Simulation summary

LDA+SOC predicts that cubic indium metal (In) [No. 221] has a density of states within about 0.2 eV of the Fermi level of 0.564 states/eV per atom and a mean Fermi velocity of 12.79 10⁵ m/s.
DFT (LDA) gives trigonal In2TeSe [No. 156] a volume of 30 Å³ per atom.
PBE+U gives triclinic Sr2Co2Zn5F18 [No. 2] a largest spin moment on one atom of 2.790 μB.
MACE-MPA-0 (machine-learned potential) gives BaZnCd2O4 [P4/mmm] (remark: without LO-TO splitting) a top optical phonon of 556 cm⁻¹.
LAK gives cubic GeCO4 [No. 216] an energy of formation of -1.1 eV per atom.
DFT (LDA) predicts that monoclinic ZrO2 [P21/c] (-0.75% biaxial strain in the (010) plane) (remark: doubtful) has a hole mass (harmonic mean over directions) of 2.181 m_e.
DFT-PBEsol predicts that rhombohedral InGa5Sb6 [No. 146] has a volume of 30 Å³ per atom.
rev-vdW-DF2 gives CdI2-type germanium(IV) selenide (lattice fixed to that of SnSe2) a mean Fermi velocity of 3.135 10⁵ m/s, an elastic constant C11 of 54.70 GPa, an elastic constant C12 of 18.60 GPa, an elastic constant C13 of 8.28 GPa, an elastic constant C33 of -2.87 GPa and an elastic constant C44 of 4.77 GPa.